Calculated properties

Within ωB97M(2)//PBE0-D3(BJ), the gas-phase reaction AlHBr2 → AlBr + HBr (remark: the same calculation in ωB97M-V missed its lab check) is found to have a reaction enthalpy at 298 K of 205.7 kJ/mol. the gas-phase reaction GeMe3Et → GeHMe3 + C2H4 was studied in PBE0-D3(BJ) (remark: not checked against measurements), where its reaction enthalpy at 298 K equals 128.8 kJ/mol and its reaction entropy at 298 K and 1 bar equals 143 J/(mol K). Within r²SCAN-D4//ωB97X-D3(BJ), the abstraction reaction MoOCl₃ + CH₃ → MoOCl₂ + CH₃Cl in the gas phase (remark: the same calculation in ωB97M-V missed its lab check on transition metals' reaction enthalpies) is found to have a reaction enthalpy at 298 K of 10.6 kJ/mol. Within CCSD(T)//ωB97X-D3(BJ), gas-phase H₂O activation by RhCl(PF₃)₂ through oxidative addition to yield RhH(OH)Cl(PF₃)₂ (remark: the same calculation in ωB97M-V missed its lab check on transition metals' reaction enthalpies; a species has a lower, rearranged form) is found to have a reaction enthalpy at 298 K of 20.7 kJ/mol. Within ωB97M(2)//PBE0-D3(BJ), the gas-phase reaction RuOF → RuF + O (remark: not checked against measurements; a ground state's spin is unsure; spin-orbit coupling is treated only roughly) is found to have a reaction enthalpy at 298 K of 561.2 kJ/mol. Within CCSD(T)//PBE0-D3(BJ), the gas-phase reaction MoOF3 → MoF3 + O (remark: not checked against measurements) is found to have a reaction enthalpy at 298 K of 579.2 kJ/mol. the gas-phase ligand exchange Ru(acac)2(CO)2 + Si2H6 → RuH(acac)(CO)2 + CH3C(O)CHC(CH3)OSiH2SiH3 (acac: acetylacetonate) was studied in ωB97M-V//ωB97X-D3(BJ) (remark: not checked against measurements), where its reaction enthalpy at 298 K equals 30.4 kJ/mol, its Gibbs energy of reaction at 100 °C and 1 bar equals 14.5 kJ/mol, its Gibbs energy of reaction at 200 °C and 1 bar equals 9.9 kJ/mol, its Gibbs energy of reaction at 300 °C and 1 bar equals 5.3 kJ/mol and its Gibbs energy of reaction at 400 °C and 1 bar equals 0.6 kJ/mol. the gas-phase reaction Al(Me-amd)(C2H5)2 → Al(C2H5)2 + Me-amd (Me-amd: N,N'-dimethylacetamidinate) was studied in ωB97M-V//PBE0-D3(BJ) (remark: not checked against measurements), where its reaction enthalpy at 298 K equals 510.0 kJ/mol. the gas-phase reaction Ni(acac)2 → Ni(CH3C(O)CHCO)(acac) + CH3 (acac: acetylacetonate) was studied in rev-vdW-DF2//PBE0-D3(BJ) (remark: not checked against measurements; a ground state's spin is unsure), where its reaction enthalpy at 298 K equals 301.1 kJ/mol. the protonolysis reaction MoO₂Cl₂(g) + H₂O₂(g) → MoO₂(OOH)Cl(g) + HCl(g) was studied in PW6B95-D3(BJ)//ωB97X-D3(BJ) (remark: the same calculation in ωB97M-V missed its lab check on transition metals' reaction enthalpies), where its reaction enthalpy at 298 K equals 15.4 kJ/mol. Within ωB97M-V//PBE0-D3(BJ), the gas-phase reaction W(O)HF3 → WOF2 + HF (remark: not checked against measurements) is found to have a reaction enthalpy at 298 K of 181.9 kJ/mol, a Gibbs energy of reaction at 298 K and 1 bar of 138 kJ/mol, a Gibbs energy of reaction at 500 K and 1 bar of 108 kJ/mol and a Gibbs energy of reaction at 700 K and 1 bar of 78 kJ/mol. Within ωB97M-V//PBE0-D3(BJ), the gas-phase reaction Ni(CH2CHCH2)2 → Ni + CH2CHCH2CH2CHCH2 (remark: not checked against measurements; unsure, as CCSD(T) disagrees; a ground state's spin is unsure) is found to have a reaction enthalpy at 298 K of 249.1 kJ/mol.